First-principles data

Within PBE, CaF2-type nickel disilicide is found to have an incompressibility of 143 GPa.